C10H10N2O8S2Zn in #2 by r2SCAN+rVV10 → ⟨V_Bader⟩(N) 12.8 Å^3, ⟨V_Bader⟩(H) 4.6 Å^3, ⟨V_Bader⟩(Zn) 10.7 Å^3, ⟨V_Bader⟩(C) 10.2 Å^3, ⟨V_Bader⟩(O) 16.4 Å^3, ⟨V_Bader⟩(S) 3.6 Å^3
Mn(CO3)(SO4) in #11 by r2SCAN+U+rVV10 → nearest-neighbour bond length d(C–O) 1.20 Å, nearest-neighbour bond length d(S–O) 1.46 Å, nearest-neighbour bond length d(Mn–O) 1.85 Å